Ba1 Ca1 Li1 Mg1 Zn2 in Pm, #6 was studied in SCAN, where its density of states N(E) averaged over approximately E$_{F}$ ± 0.4 eV equals 0.621 states/eV per atom.

Within PET-OMat-S+D3(BJ) (machine-learned potential), a neutral H interstitial in rock-salt ZnO in Fm-3m (32-atom cell, Zn-rich) is found to have a formation energy E$_{f}$ of 1.7 eV.

The H$_{i}$ (q = 0) defect in Pb4 Se3 Te1 in Pm-3m, #221 (32-atom cell) was studied in PBEsol, where its maximum atomic displacement in the host lattice equals 0.338 Å.

Within Stillinger-Weber (force field), Cd2 Se1 Te1 in P3m1, #156 is found to have a volume per atom of 31 Å3/atom.

Al1 As5 Ga3 In2 P1 in Cm, #8 was studied in MACE-MPA-0 (machine-learned potential), where its VRH shear modulus G equals 28.65 GPa, its modulus of elasticity (Hill average) equals 74.36 GPa, its maximum phonon frequency at Γ (simulation cell) equals 339.5 cm-1, its energy relative to the composition-weighted average of In$_{2}$Ga$_{3}$AlP$_{6}$ and In$_{2}$Ga$_{3}$AlAs$_{6}$ in their Cm forms equals 6.684 meV per atom, its VRH Poisson's ratio equals 0.298 and its empirical Vickers hardness estimate equals 4.326 GPa.

The (110) surface of Na3Bi in Fm-3m (13.4 Å film) was studied in r²SCAN, where its specific surface energy equals 0.4 J m-2.

The (111) face of fluorite CdF$_{2}$ (12.7 Å film) was studied in PBE, where its E$_{vac}$ − E$_{CBM}$ equals 5.3 eV. Measurements on CdF2 (fluorite, Fm-3m) find an electron affinity of 4 eV (single crystal, photoemission yield).

Within PBEsol, the (11-20) face of Al1 Ga1 Mg1 O4 in R3m, #160 (6.3 Å film) is found to have an E$_{vac}$ − E$_{VBM}$ of 6.2 eV.

Within r²SCAN, the (110) face of Sn1 Te4 W1 in Imma, #74 (11.1 Å film) is found to have a specific surface energy of 0.1 J m-2.

The (110) surface of NbBi in I41md (6.8 Å film) was studied in HSE06 (remark: doubtful: the step to a band edge, which was taken from another method's bands, may not hold here), where its calculated bandgap energy equals 0.0 eV.

Within PBEsol, the Mn$_{Co}$ (q = 0) defect (14-fold site) in B6 Co21 Mn2 in Fm-3m, #225 (29-atom cell) is found to have a density of states N(E) averaged over approximately E$_{F}$ ± 0.4 eV of 1.146 states/eV per atom, an electron spin polarization in an energy window around E$_{F}$ of -23.86 %, a net spin magnetisation per cell of 28.01 μ_B and a maximum site-projected spin moment of 2.336 μ_B.

Au1 Ni2 Sn1 in Fm-3m, #225 was studied in PET-OMat-S (machine-learned potential), where its bulk modulus equals 146 GPa.

Ta1 Te2 in P6$_{3}$/mmc, #194 was studied in PBE+D3(BJ), where its density of states N(E) averaged over approximately E$_{F}$ ± 0.2 eV equals 0.750 states/eV per atom.

Within LDA, the Cl$_{O}$ defect (next to 1 Nb and 2 Ta) in Nb1 O5 Ta1 in Pmc2$_{1}$, #26 (1 in 20) (remark: doubtful: it includes the strain energy of another functional's geometry) is found to have a substitution energy of 2.9 eV.

Within PBE, Al5 N6 Sc1 in P31m, #157 is found to have a volume per atom of 11 Å3/atom.

Within LDA, a 2D slab of Hf1 S4 Zr1 in P2/m, #10 (1 layer) is found to have an E$_{vac}$ − E$_{CBM}$ of 5.5 eV.

A 2D slab of Ga1 In5 Se3 Te3 in Cm, #8 (1 layer) was studied in PBE+D3(BJ), where its calculated min. direct gap equals 1.502 eV.

Within PBEsol, the (110) face of B2 WMo (17.8 Å film) is found to have a workfunction of 4.7 eV.

Within PBEsol, the (110) face of Au2 Mn1 in I4/mmm, #139 (4.7 Å film) is found to have a specific surface energy of 1.2 J m-2.

The (010) surface of TiMoSi2 in P21/m (9.9 Å film) was studied in vdW-DF-cx, where its density of states N(E) averaged over approximately E$_{F}$ ± 0.2 eV equals 0.666 states/eV per atom.

The (100) face of Ge1 Ni1 Pd1 Si1 in Pmn2$_{1}$, #31 (5.1 Å film) was studied in r²SCAN (remark: doubtful: it includes the strain energy of another functional's geometry), where its specific surface energy equals 1.4 J m-2.

Within HSE06@PBE, the (010) face of Al1 Ga1 N2 in Pmc2$_{1}$, #26 (16.5 Å film) is found to have an E$_{vac}$ − E$_{VBM}$ of 6.6 eV.

Within HSE06@PBE, GeSiO4 in Cmmm is found to have a calculated min. direct gap of 4.643 eV.

The In$_{Y}$ (q = 0) defect (site 3 of 3) in In1 N6 Sc2 Y3 in Pmm2, #25 (24-atom cell, from the pure elements) was studied in LDA (remark: doubtful: it includes the strain energy of another functional's geometry), where its formation energy E$_{f}$ equals 4.3 eV.